Computed values

Q: What does DFT-r2SCAN give for LiTa3Os4 [R-3m]?
A: The enthalpy of formation is -0.39 eV per atom.

Task: estimate the DFT-r2SCAN result for PdOsSbTe3 [P21].
Answer: shear modulus 50 GPa and Young's modulus of elasticity 130 GPa

Task: estimate the GW (G0W0@r2SCAN) result for Hf₅Pt₂Cu₃In₃Sn₂ [C2, no. 5] (start: r²SCAN).
Answer: calculated band gap E_g 0.28 eV

Task: estimate the DFT-HSE06 result for YB3O6 [P1].
Answer: calculated band gap E_g 6.98 eV

Task: estimate the DFT-r2SCAN result for the (001) facet of ordered NiGe₀.₇₅Si₀.₂₅ [P2₁/m, no. 11] (slab: large).
Answer: H adsorption energy (r2SCAN) -0.25 eV, O adsorption energy (r2SCAN) 0.19 eV and r²SCAN adsorption energy difference ΔE_H* − ΔE_O* -0.45 eV

Task: estimate the DFT-r2SCAN result for Pd₅Zn [Cmcm, no. 63] (remark: the magnetic order is undecided).
Answer: maximum on-site magnetic moment 0.15 Bohr magnetons, saturation magnetisation μ_0M_s 0.07 T, spin polarization ratio at the Fermi energy (absolute value) 27 % and ferromagnetic stabilization energy relative to the lowest competing magnetic order 0.0 meV per magnetic atom

Q: What does DFT-r2SCAN give for Hf2Ta6N9 [P-6m2]?
A: The net spin moment is 0.00 Bohr magnetons per atom.

Q: What does DFT-r2SCAN give for NaRh5P3 [P4/nmm]?
A: The enthalpy of formation is -0.80 eV per atom.

Measurements on Lu2S3 (R-3c) find a band gap of 3.18 eV (corundum).
Q: What does GW (G0W0@r2SCAN) give for corundum-type Lu₂S₃?
A: The calculated band gap E_g is 4.07 eV.

Q: What does DFT-r2SCAN give for HfV₁₅B₁₆ [Pmm2, no. 25]?
A: The shear modulus is 239 GPa and the Young's modulus of elasticity is 557 GPa.

Q: What does DFT-r2SCAN give for Co12Pt17 [I-43m]?
A: The shear modulus is 58 GPa and the Young's modulus of elasticity is 160 GPa.

Q: What does revTPSS give for TiRu3Ge2 [P-3m1]?
A: The ρ is 10.12 g/cm3 and the N(E_F) is 0.08 per eV per atom.

Q: What does r2SCAN+rVV10 give for Bi₃Mn₂SbSeS₇ [Cm, no. 8] (remark: without LO-TO splitting)?
A: The highest phonon wavenumber at q = 0 (without LO–TO splitting) is 297 cm-1.

Q: What does DFT-r2SCAN give for the (110) facet of chalcopyrite MgGeAs₂?
A: The ionisation energy is 5.43 eV.

Task: estimate the r2SCAN+rVV10 result for Tl₂VO₄(AsO₄) [I4̄, no. 82].
Answer: ρ 7.93 g/cm3, decomposition energy (negative if stable) -12 meV atom⁻¹ and cohesive energy (E_coh) 4.49 eV per atom

Q: What does the study of a defect (r2SCAN+rVV10, against HSE06's band edges) give for a substitutional O impurity at the N site (O_{N}) in ZnSnN₂ [P31m, no. 157]?
A: The mid-gap defect formation energy in the most favourable chemical-potential limit is -1.42 eV.

Q: What does G0W0 with spin-orbit coupling give for BeGeAs₂ [P4₁2₁2, no. 92]?
A: The calculated band gap E_g is 1.04 eV.

Q: What does DFT-r2SCAN give for Ag2HfO3 [P6322]?
A: The net spin moment is 0.00 Bohr magnetons per atom.

Q: What does r2SCAN+rVV10 give for the (101̄3) facet of AcO [P3̄m1, no. 164]?
A: The surface energy per unit area is 0.73 J/m^2.

Task: estimate the DFT-r2SCAN result for TbGa3 [Pm-3m].
Answer: shear modulus 41 GPa and Young's modulus of elasticity 104 GPa

Q: What does r2SCAN+U give for a neutral O-site vacancy (V_{O}) in WAs₂O₇ [P1, no. 1] (O-rich limit)?
A: The formation energy E_f is 0.83 eV.

Task: estimate the DFT-r2SCAN result for Ho₂MgTe₄ [Fd3̄m, no. 227].
Answer: shear modulus 16 GPa and Young's modulus of elasticity 42 GPa

Q: What does an optimally tuned hybrid with spin-orbit coupling give for CsCu₂PaSe₄ [C2/m, no. 12]?
A: The calculated band gap E_g is 1.90 eV.

Q: What does DFT-r2SCAN give for Nb₆O [Fddd, no. 70]?
A: The bulk modulus is 198 GPa.

Q: What does DFT-r2SCAN give for Ta₃Au₂C₂ [R3̄m, no. 166]?
A: The ρ is 16.11 g/cm3, the decomposition energy (negative if stable) is 18 meV atom⁻¹, the cohesive energy (E_coh) is 7.05 eV per atom and the N(E_F) is 0.52 per eV per atom.

As measured, ZnAl2O4 (Fd-3m) has a density of 4.58 g/cm³ (spinel, specific gravity).
Q: What does HSEsol give for ZnAl2O4 spinel [Fd-3m]?
A: The calculated minimum direct band gap is 6.06 eV, the ρ is 4.71 g/cm3 and the decomposition energy (negative if stable) is -70 meV atom⁻¹.

Measurements on Si0.5Ge0.5 (alloy, amorphous) find an optical gap of 1.45 eV (film, hydrogenated a-Si,Ge:H, about 50 at.% Ge, glow discharge, Tauc plot).
Task: estimate the DFT-HSE06 result for GeSi [P-3m1].
Answer: calculated minimum direct band gap 0.75 eV and bandgap calculated with spin–orbit coupling (SOC) 0.64 eV

Q: What does r2SCAN+rVV10 give for the (310) facet of ordered Cd₀.₈Zn₀.₂O [I4/m, no. 87]?
A: The ionisation energy is 5.01 eV.

Task: estimate the DFT-HSE06 result for wurtzite BeTe.
Answer: N_v*K* for holes (HSE06) 1.0, HSE06 hole effective mass along the lightest direction 0.30 mₑ, largest eigenvalue of the HSE06 hole effective mass tensor 0.77 mₑ, smallest HSE06 direct gap between the top two valence bands near the band edge 0.11 eV, assured hole Fermi surface complexity factor (HSE06) 1.0 and assured hole density-of-states effective mass (HSE06) 0.37 mₑ

Task: estimate the DFT-r2SCAN result for the (501) facet of ScMo₂N₄ [Pnnm, no. 58].
Answer: work function Φ 4.02 eV

Q: What does DFT-r2SCAN give for Zr2Pb [P63/mmc]?
A: The enthalpy of formation is -0.30 eV per atom.

Task: estimate the DFT-r2SCAN result for the (001) facet of PbCl2-type ZrSb₂.
Answer: surface energy per unit area 0.90 J/m^2